We ran r2SCAN+U on TiO (space group P1) and found that its Ti–O nearest-neighbor distance is 2.02 Å.